Crystal, Symmetry, Case, Functional, Remark, Result
rhombohedral Li4RaSb2, No. 166, "(0001)-plane biaxial strain: +1%, cell clamped out of plane", HSEsol, -, calculated smallest valence-to-conduction band gap at the same k-point 1.596 eV; E_strain 1.328 meV atom⁻¹; ⟨σ_∥⟩ (tension positive) 0.825 GPa
wurtzite CdTe, No. 186, +4.5% [11-20]/[1-100] shear strain, HSE06, -, average nearest-neighbor distance 2.832 Å; shortest Cd–neighbor distance in the first coordination shell 2.832 Å; maximum first-shell Cd–neighbour separation r_max 2.853 Å
orthorhombic La2YTi, No. 47, lattice fixed to that of La2YSc, PBEsol+DMFT, -, highest long-lived on-site d-electron moment in the paramagnetic (PM) phase 0.710 μB; max. d-shell μ_inst 1.790 μB; quasiparticle mass renormalization 1.265
orthorhombic Ta2Pb2CGe3, No. 25, -, optB86b-vdW, -, atomic volume 25 Å^3/atom
cubic Ga3BN4, No. 215, -, HSE06+BSE, -, real part of the complex refractive index at 589 nm with excitonic effects 2.422
CuTlGeS4, I-4, -, PBEsol, doubtful, average electronic part of the relative permittivity 10.70; mean long-wavelength refractive index 3.271
Ni3In, Pm-3m, -1.2% uniaxial strain along [001], LDA, -, density of states within about 0.2 eV of the Fermi energy 1.162 states/eV per atom; mean carrier speed at the Fermi energy 2.141 10⁵ m/s; spin polarisation near the Fermi level -39.45 %; maximum atom-resolved spin moment 0.227 μB
β-Si3N4, -, [11-20] axis strained uniaxially by -2.25%, LDA, -, E_strain 5.067 meV atom⁻¹; uniaxial stress σ (positive in tension) -6.910 GPa
tetragonal SiS2, -, -, r2SCAN, -, average electronic part of the relative permittivity 4.848; mean long-wavelength refractive index 2.202; extraordinary minus ordinary refractive index 0.024
tetragonal WAl, No. 129, lattice fixed to that of WSi, PET-MAD-S 1.6 (machine-learned potential), without LO-TO splitting, highest optical phonon frequency at Γ 421 cm-1
tetragonal Cs2K2Mg4Sb3As, No. 107, -, ωB97X, -, alloy formation enthalpy from the P4mm parent compounds CsKMg2Sb2 and CsKMg2As2 12.10 meV atom⁻¹
tetragonal KIn2ClBr2, No. 139, -, HSE06, -, electron effective mass m* 0.34 mₑ